DFT results

Within hybrid DFT (HSE06), a (100)-oriented orthorhombic TiTaMo3 surface [Fmm2] (9.5-Å-thick slab) (remark: doubtful: the average over energy may be far from the value at the Fermi level itself, and can even change the other way) is found to have a N(E) within ~0.2 eV of E_F of 0.805 states/eV per atom.
a (010)-oriented orthorhombic Ag2CuZn3 surface [Cmmm] (12.6-Å-thick slab) was studied in hybrid DFT (HSE06), where its N(E) within ~0.2 eV of E_F equals 0.228 states/eV per atom.
Within hybrid DFT (HSE06), a slab model of the (010) surface of Zr3Pt3ZnAl2 (t_film ≈ 12 Å, surface ∥ parent {10-10}_hex, Pd replacing the outermost Pt) is found to have a N(E) within ~0.2 eV of E_F of 0.502 states/eV per atom.
a (110)-oriented tetragonal Ru3GeSi2 surface [P4/mmm] (8.3-Å-thick slab) was studied in r²SCAN+rVV10, where its N(E) within ~0.2 eV of E_F equals 0.446 states/eV per atom.
Within DFT (PBEsol), a (11-20)-oriented rhombohedral TiCrC surface [R3m] (8.9-Å-thick slab) is found to have a N(E) within ~0.2 eV of E_F of 0.736 states/eV per atom.
Within rMS-RPBEl, a (110)-oriented cubic RhAuCuZn surface [F-43m] (10.6-Å-thick slab) is found to have a N(E) within ~0.2 eV of E_F of 0.379 states/eV per atom.
a (100)-oriented tetragonal SrAg2Zn2 surface [P4/nmm] (8.9-Å-thick slab) was studied in HISS (remark: doubtful), where its N(E) within ~0.2 eV of E_F equals 0.401 states/eV per atom.
a (110)-oriented cubic RhZnSb surface [F-43m] (4.3-Å-thick slab) was studied in DFT-LDA (remark: doubtful), where its N(E) within ~0.2 eV of E_F equals 0.739 states/eV per atom.